Simulation summary

Q: What does optB88-vdW give for MoTi<sub>2</sub>Sb(110) (P4/mmm, no. 123) (film thickness 12.0 Å)?
A: The calculated band gap is 0.00 eV.